DFT results

According to a photodiode's simulation (drift-diffusion, with HSE06's gap and carriers and r²SCAN+rVV10's spectrum), Te3Se (C2) has a photodiode cut-off frequency of 59.99 GHz, a bandwidth-efficiency product of 59.98 GHz, a saturation current density J_sat of 18785.2 A/cm² and a photodiode quantum efficiency (QE) at 940 nm of 100 %.